Simulation summary

The (11-20) surface of Sc2CS (P3m1) (5.7 Å film) was studied in PBEsol, where its conduction band minimum below the vacuum level equals 2.18 eV. The (11-20) surface plane of rhombohedral ordered Ge0.25Si0.75 (R3m) (5.8 Å layer with hydrogen surface passivation) was studied in PBEsol, where its z_max − z_min of the non-H nuclei in the slab equals 3.879 Å and its shortest distance between non-H atoms equals 2.342 Å. A nanosheet of monoclinic ordered InSe0.75S0.25 (Pm) (layer number N = 1) was studied in MACE-MPA-0+D3(BJ) (machine-learned potential), where its cleavage energy Ecl equals 0.29 J/m2. Within PBEsol, neutral Fe on the Pd site (Fe_Pd) in orthorhombic Ni2PdCoFe4 (Amm2) (cell size N_atoms = 32) is found to have an average nearest-neighbor outward relaxation at the defect site of -0.041 Å and a displacement d_max of the most displaced host atom of 0.104 Å. Within Stillinger-Weber (force field), trigonal ordered Hg0.5Zn0.5S (P3m1) is found to have a frequency of the lowest Γ-point optical mode (negative values denote imaginary frequencies) of 74.46 cm⁻¹. The (001) surface plane of monoclinic GaInO3 (C2/m) (t_film = 5.9 Å) was studied in rev-vdW-DF2 (remark: doubtful: it includes the strain energy of another functional's geometry), where its surface energy γ equals 1.31 J/m2. The neutral C vacancy (V_C) in InHf2C MAX phase (P6_3/mmc) (32-site supercell, all Δμ = 0 relative to the elemental phases) was studied in PET-MAD-S 1.6 (machine-learned potential), where its formation energy E_f equals 3.56 eV. The (110) surface plane of AlSb (t_film = 13.1 Å) was studied in PBEsol+D3 (remark: doubtful: it includes the strain energy of another functional's geometry), where its surface energy γ equals 0.74 J/m2.